Calculated properties

## bismuth selenide, 2D sheet, bilayer, 0° twist, Se over deeper-lying Se
PBE+D3(BJ) results
calculated E$_{g}$^dir: 0.521 eV

## BP, sheet, two layers, parallel, B over a hollow
HSE06 results
calculated E$_{g}$^dir: 1.135 eV

## WSTe, sheet, two layers, turned 180°, S over W
HSE06 results
calculated E$_{g}$^dir: 0.800 eV

## tungsten ditelluride, 2D sheet, parallel bilayer, Te-on-Te stacking
HSE06 results
remark: doubtful: the step to a band edge, which was taken from another method's bands, may not hold here
calculated E$_{g}$^dir: 1.608 eV

## WSSe, 2D sheet, bilayer, 180° twist, S on top of Se
rSCAN results
calculated E$_{g}$^dir: 1.261 eV

## MoSSe, 2D sheet, bilayer, one layer rotated by 180°, S at the hollow site
r2SCAN results
calculated E$_{g}$^dir: 1.118 eV

## tin disulfide, 2D sheet, 2L, θ = 180°, S atop S
HSEsol results
calculated E$_{g}$^dir: 2.508 eV

## ordered InSe$_{0.5}$S$_{0.5}$, 2D sheet
HSE06@PBE results
calculated E$_{g}$^dir: 2.531 eV

## GaInSeTe, 2D sheet
HSEsol results
calculated E$_{g}$^dir: 2.471 eV

## Bi2Te2Se, sheet, two layers, parallel, Te over Bi
PBE+D3(BJ) results
calculated E$_{g}$^dir: 0.679 eV

## SnSSe, 2D sheet
PBE results
calculated E$_{g}$^dir: 1.390 eV

## MoSeTe, 2D sheet, bilayer, 180° twist, Se on top of Te
HSE06 results
calculated E$_{g}$^dir: 1.305 eV